solid Y(C5HMe4)3 (C5HMe4 has SMILES Cc1c(C)c(C)[cH-]c1C) (molecular solid, space group: R-3, formula units per primitive cell: 2) was studied in r2SCAN+rVV10//rev-vdW-DF2 (remark: the same calculation in rev-vdW-DF2 missed its lab check on differences between like compounds), where its electronic sublimation energy (no vibrational corrections) equals 159.4 kJ/mol and its enthalpy change on sublimation at 298 K equals 155.1 kJ/mol.
solid Si2H6S (SMILES [SiH3]S[SiH3]) (molecular crystal, space group Pbcn, 8 formula units per primitive cell) was studied in r2SCAN-D4//rev-vdW-DF2 (remark: the same calculation in rev-vdW-DF2 missed its lab check on differences between like compounds), where its electronic sublimation energy (no vibrational corrections) equals 48.4 kJ/mol, its enthalpy change on sublimation at 298 K equals 42.8 kJ/mol and its D4 London dispersion contribution to the sublimation energy (no vibrations) equals 27.6 kJ/mol.
solid Ti(C5H4SiMe3)(C7H7) (C5H4SiMe3 has SMILES C[Si](C)(C)c1cc[cH-]c1, C7H7 has SMILES C1=CC=C[CH-]C=C1) (molecular crystal, P21/c symmetry, primitive-cell Z = 4, hypothetical structure with the Zr analogue as template) was studied in r2SCAN+rVV10//rev-vdW-DF2 (remark: the same calculation in rev-vdW-DF2 missed its lab check on differences between like compounds), where its electronic sublimation energy (no vibrational corrections) equals 114.6 kJ/mol and its enthalpy change on sublimation at 298 K equals 109.1 kJ/mol.
Within r2SCAN+rVV10//rev-vdW-DF2, the sublimation Ga2(NHtBu)2Cl4(s) → Ga2(NHtBu)2Cl4(g) (molecular solid, space group: P21/c, formula units per primitive cell: 2) (remark: the same calculation in rev-vdW-DF2 missed its lab check on differences between like compounds) is found to have an electronic sublimation energy (no vibrational corrections) of 125.7 kJ/mol and an enthalpy change on sublimation at 298 K of 121.8 kJ/mol.